Calculated properties

LaHgHfP<sub>3</sub> (P2<sub>1</sub>/m) was studied in r2SCAN+D3(BJ), where its formation energy from the elements equals -1.0 eV atom⁻¹.
LaIr<sub>2</sub>Al<sub>2</sub> (I4/mmm) (at the lattice parameters of LaIr<sub>2</sub>Ga<sub>2</sub>) was studied in PBEsol, where its electrical resistivity at 300 K equals 18 μΩ-cm.
AgSb<sub>2</sub> (P-3m1) was studied in PBEsol+D3, where its average volume per atom equals 24 A^3/atom.
CaMg2P2 (P-3m1) was studied in MVS, where its average electron effective mass equals 0.42 m_0.
ZrTaNb<sub>2</sub> (Fm-3m) was studied in PBEsol, where its Debye temperature from elastic wave velocities equals 221.0 K.
Measurements on MnO (manganosite, Fm-3m) find a band gap of 3.6 eV. Within PBEsol+U, MnO (Cmc21) is found to have a calculated energy gap of 0.9 eV.
MgAgSn<sub>2</sub> (P4/mmm) was studied in PET-OMAD-S (machine-learned potential), where its average volume per atom equals 22 A^3/atom.
ordered Hg<sub>0.8</sub>Zn<sub>0.2</sub>Se<sub>0.4</sub>Te<sub>0.6</sub> (R3m) (-3% (11-20) biaxial strain) was studied in PBEsol, where its average volume per atom equals 30 A^3/atom.